Q: What does DFT (r2SCAN) give for TaNbMo₄ (P3̄m1, #164)?
A: The E_f is -0.10 eV per atom.

Task: estimate the MS2 result for Rb₃KTe₂ (P4̄m2, #115) (remark: doubtful: it includes the strain energy of another functional's geometry).
Answer: E_f -1.06 eV per atom

Q: What does SOGGA give for BaO₄I₂ (Ccce, #68) (remark: doubtful: it includes the strain energy of another functional's geometry)?
A: The E_f is -1.13 eV per atom.

Task: estimate the MACE-MPA-0 (machine-learned potential) result for ZnInGaTe₃S (P1, #1).
Answer: E_f -0.46 eV per atom

Q: What does PBEsol+D3 give for CsSnSb (P3m1, #156)?
A: The E_f is -0.37 eV per atom.

Q: What does DFT (PBEsol) give for In₄PAs₂Sb (P4̄2m, #111)?
A: The E_f is -0.14 eV per atom.

Q: What does DFT (r2SCAN) give for Hf2SnSb3 (P-4m2)?
A: The E_f is -0.41 eV per atom.

Task: estimate the DFT (PBEsol) result for LaVO₄ (I4₁/a, #88) (started as C2/c).
Answer: E_f -3.10 eV per atom